DFT results

crystal, symmetry, method, result, observed
IrGa2, "Fm-3m, cubic", DFT-LDA, C44 35.60 GPa; Poisson's ratio (Voigt–Reuss–Hill average) 0.418; isotropic aggregate VP 4.234 km/s; aggregate shear-wave velocity VS 1.590 km/s; θD from elastic constants 211.5 K, -
LaOs2Al2B, "P4/mmm, tetragonal", MACE-MPA-0 (machine-learned potential), C44 66.89 GPa; Poisson's ratio (Voigt–Reuss–Hill average) 0.269; isotropic aggregate VP 5.304 km/s; aggregate shear-wave velocity VS 2.981 km/s; θD from elastic constants 384.7 K, -
Ba2CdSe2F2, "P-4m2, tetragonal", PET-MAD-S 1.6 (machine-learned potential), C44 31.27 GPa; Poisson's ratio (Voigt–Reuss–Hill average) 0.270; isotropic aggregate VP 3.798 km/s; aggregate shear-wave velocity VS 2.131 km/s; θD from elastic constants 241.2 K, -
wurtzite InAs, P63mc, r²SCAN, C44 23.43 GPa; Poisson's ratio (Voigt–Reuss–Hill average) 0.289; estimated Vickers hardness (empirical correlation) 4.284 GPa; isotropic aggregate VP 4.157 km/s; aggregate shear-wave velocity VS 2.266 km/s; θD from elastic constants 246.3 K, "InAs (F-43m): Poisson's ratio 0.3, longitudinal speed of sound 4.2 km/s, transverse speed of sound 2.35 km/s; InAs (sphalerite, F-43m): Debye temperature 249 K; InAs (zinc blende, F-43m): microindentation hardness 330 kgf/mm² (20 g load, PMT-3 microhardness tester)"
MgCd2ZnS4, R3m, MACE-MPA-0 (machine-learned potential), C44 15.00 GPa; Poisson's ratio (Voigt–Reuss–Hill average) 0.352; isotropic aggregate VP 4.540 km/s; aggregate shear-wave velocity VS 2.170 km/s; θD from elastic constants 252.0 K, -
InAl3As3Sb, P3m1, PET-OMat-S (machine-learned potential), C44 25.89 GPa; Poisson's ratio (Voigt–Reuss–Hill average) 0.269; estimated Vickers hardness (empirical correlation) 4.571 GPa; isotropic aggregate VP 4.761 km/s; aggregate shear-wave velocity VS 2.676 km/s; θD from elastic constants 296.9 K, -
LiSrBi, P4/nmm, PET-OMat-S (machine-learned potential), C44 22.09 GPa; Poisson's ratio (Voigt–Reuss–Hill average) 0.209; isotropic aggregate VP 3.167 km/s; aggregate shear-wave velocity VS 1.921 km/s; θD from elastic constants 203.9 K, -
LiAgCaPbBr6, "R3, rhombohedral", GGA-PBEsol, C44 8.81 GPa; maximum phonon frequency at Γ (simulation cell) 217.4 cm⁻¹; mixing enthalpy with respect to R3 Li2CaPbBr6 and R3 Ag2CaPbBr6 2.798 meV atom⁻¹; Poisson's ratio (Voigt–Reuss–Hill average) 0.373; isotropic aggregate VP 2.752 km/s; aggregate shear-wave velocity VS 1.238 km/s, -
Ag2InBS4, "I-4, tetragonal", PET-OMat-S (machine-learned potential), C44 25.33 GPa; Poisson's ratio (Voigt–Reuss–Hill average) 0.357; isotropic aggregate VP 4.454 km/s; aggregate shear-wave velocity VS 2.098 km/s; θD from elastic constants 256.5 K, -
Ga4PAs2Sb, P-42m, GFN1-xTB (tight binding), C44 30.89 GPa; Poisson's ratio (Voigt–Reuss–Hill average) 0.309; estimated Vickers hardness (empirical correlation) 3.968 GPa; isotropic aggregate VP 4.420 km/s; aggregate shear-wave velocity VS 2.325 km/s; θD from elastic constants 265.3 K, -
SrScRu2Ge2, "P4mm, tetragonal", PET-OMAD-S (machine-learned potential), C44 18.02 GPa; Poisson's ratio (Voigt–Reuss–Hill average) 0.274; isotropic aggregate VP 3.971 km/s; aggregate shear-wave velocity VS 2.218 km/s; θD from elastic constants 268.6 K, -
Hf3Zr, "P-6m2, hexagonal", PET-OMat-S (machine-learned potential), C44 45.88 GPa; Poisson's ratio (Voigt–Reuss–Hill average) 0.279; isotropic aggregate VP 3.869 km/s; aggregate shear-wave velocity VS 2.141 km/s; θD from elastic constants 251.0 K, -